| formula | space group | functional | elastic shear modulus [GPa] | modulus of elasticity in tension [GPa] |
|---|---|---|---|---|
| PrScS3 | Pnma | r2SCAN | 39 | 101 |
| LaAsO4 | P21/c, monoclinic | r2SCAN+rVV10 | 65 | 165 |
| Ni3Zr3Sb4 | I-43d, cubic | r2SCAN | 69 | 176 |
| Bi3SeBr7 | P3m1, trigonal | r2SCAN+rVV10 | 8 | 21 |